Computed values

Q: What does rev-vdW-DF2 on r²SCAN+rVV10 geometries give for one Ru atom on free-standing monolayer h-BN with a single B vacancy, at 4% biaxial tension (remark: not checked against measurements; leaving the opening costs more)?
A: The activation energy for penetration of the sheet from the site where it lands is 1.04 eV.

Task: estimate the HSE06+rVV10 on r²SCAN+rVV10 geometries result for Nb adatom on free-standing monovacancy graphene (one C atom missing) (remark: not checked against measurements; leaving the opening costs more).
Answer: activation energy for penetration of the sheet from the site where it lands 4.20 eV

Task: estimate the r²SCAN+rVV10 result for Cr adatom on freestanding N-doped divacancy graphene with 4 N atoms substituted at the vacancy edge (remark: not checked against measurements; the atom falls into the opening, which then holds it; leaving the opening costs more).
Answer: activation energy for penetration of the sheet from the site where it lands 0.00 eV

Task: estimate the r²SCAN+rVV10 result for single Al adatom on a free-standing pristine hexagonal SiO₂ bilayer (remark: not checked against measurements).
Answer: activation energy for penetration of the sheet from the site where it lands 0.97 eV

Task: estimate the r²SCAN+rVV10 result for one Fe atom on free-standing monolayer 1T-HfSe2 with two Se vacancies, one in each face and as close as they can be (remark: not checked against measurements; the empty opening is metastable; assumes that the spin changes freely).
Answer: activation energy for penetration of the sheet from the site where it lands 1.18 eV

Q: What does HSE06+rVV10 on r²SCAN+rVV10 geometries give for single Fe adatom on a free-standing pristine 1H-WSe₂ monolayer (remark: not checked against measurements; the saddle is unconfirmed; assumes that the spin changes freely)?
A: The activation energy for penetration of the sheet from the site where it lands is 0.43 eV.

Task: estimate the r²SCAN+rVV10 result for one Li atom on free-standing monolayer GaS with one S vacancy in the upper face (remark: not checked against measurements).
Answer: through-sheet diffusion barrier from above, starting at the landing site 1.52 eV and energy barrier for penetration through the sheet from below, measured from the landing site 1.66 eV

Q: What does RPBE on r²SCAN+rVV10 geometries give for isolated Li atom on suspended pristine graphene (remark: not checked against measurements)?
A: The activation energy for penetration of the sheet from the site where it lands is 7.66 eV.

Q: What does HSE06+rVV10 on r²SCAN+rVV10 geometries give for one Co atom on free-standing monolayer 1H-WSe2 with two neighbouring empty Se columns (remark: not checked against measurements; assumes that the spin changes freely; leaving the opening costs more)?
A: The activation energy for penetration of the sheet from the site where it lands is 1.26 eV.

Q: What does rev-vdW-DF2 on r²SCAN+rVV10 geometries give for one Pd adatom on free-standing graphene with an isolated C vacancy at a biaxial tensile strain of 4% (remark: not checked against measurements; the saddle is unconfirmed; leaving the opening costs more)?
A: The activation energy for penetration of the sheet from the site where it lands is 1.83 eV.

Q: What does r²SCAN+rVV10 give for single Sr atom on S-deficient freestanding monolayer 1H-MoS₂, two neighbouring S atoms removed from the top surface (remark: not checked against measurements)?
A: The through-sheet diffusion barrier from above, starting at the landing site is 7.95 eV and the energy barrier for penetration through the sheet from below, measured from the landing site is 7.06 eV.

Task: estimate the r²SCAN+rVV10 result for one Cu atom on substrate-free graphene with a V6 hole (one C6 ring removed) and one F attached to each of its 6 rim atoms (remark: not checked against measurements; a trap on the path costs more to leave).
Answer: activation energy for penetration of the sheet from the site where it lands 0.92 eV

Task: estimate the RPBE on r²SCAN+rVV10 geometries result for one Ti atom on free-standing monolayer 1H-MoS2 with a 21.8° tilt boundary of pentagons and heptagons, with Mo-Mo bonds (remark: not checked against measurements; assumes that the spin changes freely; leaving the opening costs more).
Answer: activation energy for penetration of the sheet from the site where it lands 1.17 eV

Q: What does rev-vdW-DF2 give for single Pt atom on freestanding monolayer 1H-TaS₂ with an O_S substitutional defect in the upper face (remark: not checked against measurements)?
A: The through-sheet diffusion barrier from above, starting at the landing site is 2.04 eV, the energy barrier for penetration through the sheet from below, measured from the landing site is 2.49 eV and the energy barrier for passing through the monolayer from its lowest-energy site is 2.50 eV.

Q: What does r²SCAN+rVV10 give for single tantalum adatom on an unsupported perfect monolayer of h-BN (remark: not checked against measurements; assumes that the spin changes freely)?
A: The activation energy for penetration of the sheet from the site where it lands is 3.87 eV.

Q: What does RPBE on r²SCAN+rVV10 geometries give for one Li atom on free-standing monolayer 1H-MoS2 with a 21.8° tilt boundary of pentagons and heptagons, with Mo-Mo bonds (remark: not checked against measurements)?
A: The activation energy for penetration of the sheet from the site where it lands is 1.94 eV.